DFT results

| Crystal | Space group | Functional | Remark | Calculated band-gap energy [eV] |
|---|---|---|---|---|
| Nd₃Au₆Sn₅ intermetallic | Pmmn | DFT-r2SCAN | 4f levels left out | 0.00 |